First-principles data

K2NiO2 (I4/mmm) / PBE+U / largest local magnetic moment (spin contribution) 1.593 μB
W₃Mo₄ (No. 160) / PET-OMat-S (machine-learned potential) / formation enthalpy 0.39 eV per atom
TaTi₂C₂N (No. 164) / PET-OMAD-S (machine-learned potential) (remark: without LO-TO splitting) / highest phonon wavenumber at q = 0 (without LO–TO splitting) 698 cm-1
cubic strontium molybdate(IV) / GGA-PBE / K0 182 GPa
BaSrHfSnO₆ (No. 47), [010] axis strained uniaxially by -1.6% / r²SCAN+SOC / mean atomic volume 13.9 Å^3/atom
AlBAs₂ (No. 25) / rev-vdW-DF2 (remark: doubtful) / b lattice parameter 7.131 Å
Fe2PdPt (P3m1) / EAM (force field) / lowest zone-center optical phonon frequency (negative if imaginary) 64.70 cm-1
CaNi₄O₈ (No. 166) / GGA-PBE / magnetic moment per atom 0.14 Bohr magnetons per atom